DFT results

## a Ga vacancy near the interface of Al2O3 on As-terminated In0.5Ga0.5As(001), 5.4 Å into the In0.5Ga0.5As from interface 1, the upper As-terminated (001) face of In0.5Ga0.5As against Al2O3, at a site bonded to 4 As
HSE06 results
remark: one site in one model; one charge is only metastable; the defect moves or rebonds away from this site; not converged with the cell's size; this method missed its lab check
(+1/0) charge transition level above the VBM of In0.5Ga0.5As: 0.84 eV
(+1/0) charge transition level below the CBM of In0.5Ga0.5As: -0.32 eV
(+1/0) charge transition level above the VBM of amorphous Al2O3: 4.90 eV
separation between the amorphous Al2O3 conduction-band edge and the +1/0 trap level, E_C − E_t: 0.53 eV